BiSbTe3, two-dimensional crystal, under an in-plane biaxial strain of +0.75% / DFT (PBEsol) / CBM effective mass: 0.09 m_0
Cs2CaH2Cl2 (P4/mmm) / r2SCAN+D3(BJ) / cell volume per atom: 31 Å^3/atom
orthorhombic CrYO3, alternating spin-up and spin-down (110) planes / DFT (PBE) / maximum site-projected spin moment: 2.271 Bohr magnetons [experimental value: CrYO3 (orthorhombic perovskite, Pnma): ordered moment 3 μB (for Cr, neutron diffraction)]
TiHf4CN4 (R3m, no. 160) / SevenNet-0 (machine-learned potential) / lowest ω_opt(Γ) (< 0 if imaginary): 67.58 cm⁻¹
AsB3O6 (C2), +1% uniaxial strain along [001] / DFT (PBEsol) / hole effective mass (harmonic mean over directions): 2.585 m_0 / energy difference ΔE with respect to the unstrained lattice: 0.384 meV atom⁻¹ / uniaxial stress (+ tensile, − compressive): 1.585 GPa
In2BAs3 (P3m1, no. 156) / SevenNet-0 (machine-learned potential) / C44: 13.03 GPa / isotropic Poisson ratio (VRH): 0.372 / empirical Vickers hardness estimate: 2.376 GPa / longitudinal sound velocity v_l (polycrystalline): 3.776 km/s / v_t (polycrystal): 1.703 km/s / Debye temperature from elastic wave velocities: 199.0 K
ZnGeN2 (P21/c, no. 14) / DFT-LDA (remark: doubtful: it includes the strain energy of another functional's geometry) / energy per atom referenced to the Ima2 structure: -417.1 meV atom⁻¹
intermetallic PdNiSn2 (P21/m, no. 11) / r2SCAN meta-GGA (remark: doubtful: it includes the strain energy of another functional's geometry) / E_form: -0.3 eV/atom